DFT results

rev-vdW-DF2 gives Si-terminated CoSi$_{2}$(111) with an adsorbed B atom a minimum bond length from adsorbed-species boron to surface silicon of 1.97 angstrom and a minimum bond length from adsorbed-species boron to surface cobalt of 2.19 angstrom.
rev-vdW-DF2 gives adsorbed BBB on the Ru/Si-terminated (110) surface of CsCl-type RuSi (remark: the surface itself rearranges) a minimum bond length from adsorbed-species boron to surface silicon of 1.94 angstrom, a minimum bond length from adsorbed-species boron to surface ruthenium of 2.13 angstrom and a largest B-B bond length inside the adsorbate of 1.65 angstrom.
rev-vdW-DF2 gives BH$_{3}$ on bare C54-phase TiSi$_{2}$(001) (coverage 0.64 per nm², intact) (remark: the slab relaxes otherwise than in r2SCAN+rVV10; may include a relaxation of the slab itself; the thin slab distorts; the surface is metastable, as it has a lower form; a bond of the surface opens) a min. d(B–Si), adsorbate B to surface Si of 2.01 angstrom.